At the r2SCAN+D3(BJ)-ATM level, the (0001) surface of hexagonal La2O3 (P-3m1) (12.4 Å film) shows an electron affinity (EA) of 1.28 eV. Experiment gives La2O3 (P-3m1) an electron affinity of 1.9 eV.
At the GGA-PBEsol level, a neutral vacancy on the Al sublattice (site 2 of 3) in monoclinic Al6GaN8Sc (C2/m) (supercell size: 48 atoms) (remark: doubtful) shows a total spin moment ms of the cell of 1.039 Bohr magnetons.
At the GGA-PBEsol level, rhombohedral Ge16Sb2Si15Sn3 (R3m) (distant pair) shows a theoretical highest occupied to lowest unoccupied eigenvalue gap of 0.000 eV.
At the GGA-PBE level, AlSb(110) surface (4.4 Å slab) shows an ionization potential of 4.94 eV. Measurements on the (110) surface of AlSb (F-43m) find an ionisation energy of 5.15 eV (single crystal, (110) face, photoelectric threshold).
At the HSE06@PBE level, an atomically thin sheet of monoclinic Bi2InS6Sb (Cm) (2 monolayers) (remark: doubtful) shows an ionization potential of 6.64 eV.
According to PBE+D3(BJ), monoclinic GeSe2 (C2/c) (remark: doubtful: it relaxed to a cell whose proportions differ from the given one's by over 8%) has a mean atomic volume of 27.9 Å3/atom.
At the PET-MAD-S 1.6 (machine-learned potential) level, cubic CuF3Mg (Pm-3m) shows a mean atomic volume of 11.3 Å3/atom.
At the GGA-PBEsol level, a neutral P-on-As antisite in Al4P3As (Amm2) (under -1.2% of biaxial strain in the (001) plane, 32-atom cell, from the pure elements) (remark: doubtful: it includes the strain energy of another functional's geometry) shows an E_form of -0.40 eV.
At the DFT-LDA level, neutral interstitial O in rhombohedral CMgN2 (R-3m) (supercell size: 32 atoms) shows a theoretical max. energy gap near EF of 3.015 eV and a theoretical highest occupied to lowest unoccupied eigenvalue gap of 3.015 eV.
At the PBE+D3(BJ) level, an atomically thin sheet of orthorhombic Sb2Te3 (Pnma) (1 layer thick) shows a mean nearest-neighbor separation of 2.920 Å, a thickness excluding van der Waals radii of 6.595 Å, an a of 4.236 Å and a b of 10.34 Å.
At the r2SCAN+D3(BJ)-ATM level, rhombohedral C(10-11) surface (R-3) (slab thickness 4.0 Å, H-passivated) shows an ionization potential of 4.74 eV.
According to GGA-PBE, GaAlP2 (P-4m2) has a mean atomic volume of 20.9 Å3/atom.